Calculated properties

r2SCAN+rVV10 predicts that Sr3GeO (100) with a cubic HfO2 (110) overlayer has a W_sep of 1.22 J/m^2, a d_min (film–substrate) of 2.46 Å and an interfacial dipole of 0.182 eV.
r2SCAN+rVV10 with HSE06 band edges gives a film of Cu (111) on BaWO4 (101) an n-type barrier height of 3.08 eV.